Computed values

Tricarbonyl(trimethylenemethane)ruthenium adsorbed on a full inhibitor layer of butylphosphonic acid (bound by BuPO3H2 → PC4H10O3* + ½ H2; 5.4 per nm²) on clean (0001) surface of cobalt (1.47 nm² supercell) was studied in optB88-vdW//r2SCAN+rVV10 (remark: not checked against measurements), where its molecular ΔE_ads (negative for binding) equals -0.45 eV.
The reaction [C6H6N]* + Mo(CO)6 → [C6H6N]Mo(CO)5* + CO at a full inhibitor layer of aniline (bound by aniline → C6H6N* + ½ H2; 4.5 per nm²), less one molecule per cell, on clean TiN(100) surface (A = 1.78 nm², P = 10 Pa) was studied in transition-state theory on optB88-vdW//r2SCAN+rVV10 (remark: not checked against measurements; its electronic state is in doubt; with estimated vibrations), where its k_B T² d ln k/dT for the reaction from the adsorbed state at 250 °C equals 1.49 eV and its decadic logarithm of the rate coefficient in s⁻¹ for reaction out of the adsorbed state at 250 °C equals -4.5.
Within transition-state theory on r2SCAN+rVV10, bis(ethylcyclopentadienyl)ruthenium adsorbed on a full inhibitor layer of (dimethylamino)trimethylsilane (bound by SiMe3(NMe2) + H* → SiC3H9* + C2H7N; 2.5 per nm²), less one molecule per cell, on amorphous Si2N2O with surface coverages of 1.7 nm⁻² for NH2, 3.4 nm⁻² for OH and 3.4 nm⁻² for NH (1.18 nm² supercell) (remark: not checked against measurements; one patch of a glass that a learned potential made; the slab has a lower form; with estimated vibrations) is found to have an Arrhenius activation energy of molecular desorption at 250 °C of 0.67 eV, a log10 of the attempt frequency for molecular desorption in s⁻¹ at 250 °C of 18.2, a log10(k_des/s⁻¹) for molecular desorption at 150 °C of 10.3, a log10(k_des/s⁻¹) for molecular desorption at 250 °C of 11.8 and a log10(k_des/s⁻¹) for molecular desorption at 350 °C of 12.8.
The reaction O-[C3H9Si]* + MoCl5 → O-MoCl4* + [C3H9Si]Cl at a full inhibitor layer of (dimethylamino)trimethylsilane (bound by SiMe3(NMe2) + H* → SiC3H9* + C2H7N; 2.3 per nm²), less one molecule per cell, on hydroxylated rutile SnO2(110) surface, terminal OH density 4.7 nm⁻² and bridging OH density 4.7 nm⁻² (1.29 nm² supercell) was studied in optB88-vdW//r2SCAN+rVV10 (remark: not checked against measurements; sensitive to the slab's thickness), where its ΔE_r for forming the adsorbed products from the non-interacting reactants equals -1.44 eV and its overall energy change of reaction from isolated reactants to isolated products equals -0.56 eV.
The reaction InCp → C5H4In* + H* (by C-H scission; InCp = (cyclopentadienyl)indium) at a full inhibitor layer of aniline (bound by aniline → C6H6N* + ½ H2; 2.6 per nm²) on bare Mo(110) (1.54 nm² cell) was studied in rev-vdW-DF2//r2SCAN+rVV10 (remark: not checked against measurements; the inhibitors move aside, over an unknown barrier), where its ΔE_r for forming the adsorbed products from the non-interacting reactants equals 0.05 eV.
The reaction [C5H4N]* + MoO2Cl2 → Cl* + [C5H4N]MoO2Cl* at a full inhibitor layer of pyridine (bound by pyridine → C5H4N* + ½ H2; 5.2 per nm²) on bare cubic TaN(100), distorted (1.54 nm² cell) was studied in optB88-vdW//r2SCAN+rVV10 (remark: not checked against measurements; the ideal slab's distortion is peculiar to this cell; the reference layer relaxed to a lower form), where its ΔE_r for forming the adsorbed products from the non-interacting reactants equals 1.72 eV.
The reaction Si-H* + HfCl4 → Si-Cl* + HfHCl3 on (110) face of silicon in which every outermost atom carries one hydrogen atom (A = 1.25 nm², P = 10 Pa) was studied in transition-state theory on optB88-vdW//r2SCAN+rVV10 (remark: not checked against measurements), where its base-10 logarithm of the product desorption rate constant in s⁻¹ at 250 °C equals 13.0.
Within transition-state theory on rev-vdW-DF2//r2SCAN+rVV10, the reaction Ru(tmm)(CO)3 → Ru(tmm)(CO)2* + CO* (Ru(tmm)(CO)3 = tricarbonyl(trimethylenemethane)ruthenium) on Ru(0001)-(1×1)-H with H in fcc sites (A = 1.01 nm², P = 10 Pa) (remark: this method missed its lab check on sticking probabilities; another reaction may be faster) is found to have a k_B T² d ln k/dT for the reaction from the adsorbed state at 250 °C of 1.37 eV, a decadic logarithm of the rate coefficient in s⁻¹ for reaction out of the adsorbed state at 250 °C of -1.2, a log10 of the reverse rate constant in s⁻¹ at 250 °C of 2.7 and a base-10 logarithm of the per-site forward rate in s⁻¹ at 250 °C, assuming no reverse reaction of -10.9.